Computed values

Cs<sub>3</sub>AuPbGe<sub>3</sub> (P2<sub>1</sub>/m)
functional: r2SCAN+rVV10
formation energy: -0.33 eV per atom